Computed values

Within PBE0-D3(BJ), gaseous SiF4(NH3) is found to have a coordination bond length Si-F, central atom to ligand of 1.599 Å, a coordination bond length Si-N, central atom to ligand of 2.069 Å, an intrinsic atomic orbital charge on the central Si of 2.05 e and a QTAIM atomic charge q(Si) at the central atom of 3.34 e.

Within B3LYP-D4/C-PCM, the first transition state in the aqueous cleavage of the Si-F bond of Si(OH)3-F by OH⁻ (3 further explicit waters, etchant at 1 mol/L, associative path; at this point: Si-O forms and 2 H transfers) is found to have a Si–F_LG distance (LG: leaving group) of 1.668 Å, an unsigned wavenumber of the imaginary mode of 210 cm⁻¹, a length of the forming Si–O bond of 2.138 Å and an attack angle relative to the bond to the leaving group of 176 degrees.

Within ωB97X-D3(BJ), the product-side complex on the gas-phase pathway from HF + Si(OCH3)(OSiH3)3 to CH3OH + SiF(OSiH3)3 (singlet; second reactant: a molecular model of a methoxy group; surface modeled: silica) is found to have a d(Si–F) for the bond formed by the reaction of 1.60 Å and a Mayer bond order for the silicon–fluorine bond established in the course of the reaction of 1.11.

the first intermediate in the aqueous cleavage of the Si-F bond of SiH3-F by water (3 further explicit waters, in pure water, associative path; at this point: adduct) was studied in B3LYP-D4/C-PCM, where its Si–F_LG distance (LG: leaving group) equals 1.670 Å, its interatomic distance between Si and O in the new bond equals 2.375 Å and its angle of the new bond relative to the bond to the leaving group equals 178 degrees.